First-principles data

Calculations on LaCoPO in P4/nmm with PBEsol yield a currents spin polarisation towards the majority of -14 %.